{"compound": "Pt7Sn", "space_group": "Fm-3m", "system": "Pd substituting for Pt (next to 12 Pt), 1 in 28", "method": "HSE12", "density of states within about 0.4 eV of the Fermi energy [states/eV per atom]": 0.689}
{"compound": "MoSi2-type Ti2Pd", "space_group": "I4/mmm", "system": "point defect Cd_Pd, sublattice concentration 1/9", "method": "r²SCAN", "density of states within about 0.4 eV of the Fermi energy [states/eV per atom]": 0.712}
{"compound": "A15 V3Ir", "space_group": "Pm-3n", "method": "MS-B86bl", "density of states within about 0.4 eV of the Fermi energy [states/eV per atom]": 0.734}
{"compound": "AuAg3", "space_group": "C2/m", "system": "neutral Au vacancy, 36-atom cell", "method": "MS-B86bl", "density of states within about 0.4 eV of the Fermi energy [states/eV per atom]": 0.269}
{"compound": "LaSc2Zn", "space_group": "P4/mmm", "system": "neutral point defect V_Zn, supercell size: 32 atoms", "method": "r²SCAN", "density of states within about 0.4 eV of the Fermi energy [states/eV per atom]": 1.236}
{"compound": "MnFeGe", "space_group": "P-62m", "system": "neutral point defect V_Mn, supercell size: 27 atoms", "method": "AM05", "density of states within about 0.4 eV of the Fermi energy [states/eV per atom]": 0.880, "electron spin polarization in an energy window around E_F [%]": -19.86, "net magnetic moment of the simulation cell (spin only) [Bohr magnetons]": 37.84, "largest single-site spin moment (m_max) [Bohr magnetons]": 2.948}
{"compound": "Cu3AsS4", "space_group": "I-42m", "system": "point defect Si_As, sublattice concentration 1/4", "method": "DFT-LDA", "density of states within about 0.4 eV of the Fermi energy [states/eV per atom]": 0.328}
{"compound": "Ba2MgCu2", "space_group": "P4/mbm", "system": "neutral point defect V_Cu, supercell size: 40 atoms", "method": "GGA-PBEsol", "remark": "doubtful: the cells may differ in a second way, such as a distortion that only some of them made, so their differences needn't come from the stated change", "density of states within about 0.4 eV of the Fermi energy [states/eV per atom]": 0.710}
{"compound": "Ca6Mg3Cu10Au2Ga9", "space_group": "P2", "system": "distant dopant pair", "method": "r²SCAN+SOC", "density of states within about 0.4 eV of the Fermi energy [states/eV per atom]": 0.430}
{"compound": "Hf3Co2Si3", "space_group": "Cmcm", "method": "HSE", "density of states within about 0.4 eV of the Fermi energy [states/eV per atom]": 0.454}
{"compound": "La8AgSn2", "space_group": "C2/m", "method": "BEEF-vdW", "density of states within about 0.4 eV of the Fermi energy [states/eV per atom]": 1.342}
{"compound": "Sn2Pt3S3Se7", "space_group": "P3m1", "system": "neutral Se vacancy (site 4 of 7), 45-atom cell", "method": "HSE", "density of states within about 0.4 eV of the Fermi energy [states/eV per atom]": 0.159}
{"compound": "CaMg6Y", "space_group": "P4/mmm", "system": "neutral point defect Y_Ca, supercell size: 32 atoms", "method": "GGA-PBEsol", "density of states within about 0.4 eV of the Fermi energy [states/eV per atom]": 0.793}
{"compound": "Hf4ZrS8Te2", "space_group": "P3m1", "system": "neutral S vacancy (site 4 of 8), 45-atom cell", "method": "rev-vdW-DF2", "density of states within about 0.4 eV of the Fermi energy [states/eV per atom]": 0.329}
{"compound": "La2CrGa6", "space_group": "Fm-3m", "system": "neutral point defect V_La, supercell size: 36 atoms", "method": "r²SCAN", "remark": "not the ground state", "density of states within about 0.4 eV of the Fermi energy [states/eV per atom]": 0.446, "electron spin polarization in an energy window around E_F [%]": 7.93}
{"compound": "CaCu4Al8", "space_group": "C2/m", "system": "point defect Sn_Al (14-fold site), sublattice concentration 1/16", "method": "DFT-LDA", "density of states within about 0.4 eV of the Fermi energy [states/eV per atom]": 0.260}